r2SCAN+rVV10 run on amorphous SiO₂ with a surface F coverage of 4.1 nm⁻², etch step (*O)SiF3 + CF4(g) → *OCF3 + SiF4(g) (CF4 breaking the last Si-O back bond; once the site has reacted with 1 HF), at the Si that starts bonded to F at 1.56, F at 1.57, F at 1.57 and O at 1.61 Å, whose 1.61 Å bond breaks, 1.45 nm² cell (remark: one patch of a glass that a learned potential made; one site of one small amorphous model; the surface is metastable, as it has a lower form; charges from the smooth valence density) finished: Bader effective charge of the reacting O atom at the reaction's saddle point = -1.58 e, Bader effective charge of the reacting Si atom at the reaction's saddle point = 3.30 e, Bader effective charge of the reacting C atom at the reaction's saddle point = 2.66 e, Bader effective charge of the reacting F atom at the reaction's saddle point = -0.83 e
rev-vdW-DF2 run on CHNH₂(ads) → CNH₂(ads) + H(ads) on NiSi(111) with mixed Ni/Si termination finished: stretched C-H bond length in the TS geometry (bond breaking) = 1.62 Å, TS imaginary mode frequency with a frozen slab (absolute value) = 949 cm-1, Bader charge on the adsorbate in the transition state (net) = -1.35 e, zero-point vibrational energy correction to the forward reaction barrier = -0.21 eV
ωB97X-D3(BJ) run on transition state of the gas-phase reaction Ru(C2H5)Cp(CO)2 + cyclo[OSiH2OSiH2OSiH2OSiH2] → Ru(OSiH2OSiH2OSiH2OSiH2CH2CH3)Cp(CO)2, singlet path; second reactant: a molecular model of a siloxane ring of four Si; surface modeled: silica finished: length of the forming Si–C bond = 1.95 Å, Mayer bond order of the forming Si-C bond = 0.92
transition-state theory on HSE06-D3(BJ)//r2SCAN+rVV10 run on amorphous Si3N4 with 4.3 NH2 and 4.3 NH per nm², tricarbonyl(cycloheptatriene)molybdenum adsorbed on a full inhibitor layer of acetic acid (bound by AcOH + NH2* → C2H3O2* + NH3; 4.3 per nm²), less one molecule per cell,, 1.16 nm² cell (remark: not checked against measurements; one patch of a glass that a learned potential made; the slab has a lower form; with estimated vibrations) finished: Arrhenius desorption activation energy of the intact molecule at 250 °C = 0.78 eV, log10 of the first-order rate constant for molecular desorption in s⁻¹ at 150 °C = 8.6, log10 of the first-order rate constant for molecular desorption in s⁻¹ at 250 °C = 10.4, log10 of the first-order rate constant for molecular desorption in s⁻¹ at 350 °C = 11.6
DFT-HSE06 run on 4H-SiC, (B_Si–B_Si) defect complex, 4H polytype, charge -1, spin 1/2, on the hexagonal site of Si and the hexagonal site of Si, about C1 symmetry, nucleus: C with 4 Si at 1.88 to 1.89 Å, 2.95 Å from the atom with the most spin finished: A_iso(¹³C) = 12.6 MHz, dipolar ¹³C hyperfine coupling constant T (A∥ = a_iso + 2T) = 3.57 MHz, Voronoi spin population of the atom = 0.032 electrons, PAW-sphere s spin population of the atom = 0.002 electrons, PAW-sphere p spin population of the atom = 0.018 electrons
PBEsol ΔSCF on r2SCAN+rVV10 geometries run on bare Ru(0001), Se atom (bonded to 3 Ru of the surface) of reacted H2Se (split into Se (on Ru) and 2 × H (on Ru)), coverage 0.99 per nm² (remark: its lab check passed, but had no case like this; its calibration, in a metal, may not carry over; other products may be lower) finished: BE(Se 3d5/2) relative to the Fermi edge with single-line experimental calibration = 53.81 eV
DFT-HSE06 run on c-BP, O_P finished: shortest O–B separation, defect charge +1 = 1.67 Å, O displacement from the ideal lattice site, charge state +1 = 0.33 Å, shortest O–B separation, defect charge 0 = 1.66 Å, O displacement from the ideal lattice site, charge state 0 = 0.40 Å, shortest O–B separation, defect charge -1 = 1.49 Å, O displacement from the ideal lattice site, charge state -1 = 0.52 Å
transition-state theory on HSE06-D3(BJ)//r2SCAN+rVV10 run on amorphous WO₃ slab with a surface OH density of 4.1 per nm², modeling the native oxide on tungsten, bis(ethylcyclopentadienyl)ruthenium adsorbed, 1.46 nm² cell, gas at 10 Pa (remark: not checked against measurements; one patch of a glass that a learned potential made) finished: lg θ_eq for molecular adsorption at 250 °C, with no reactions considered = -2.8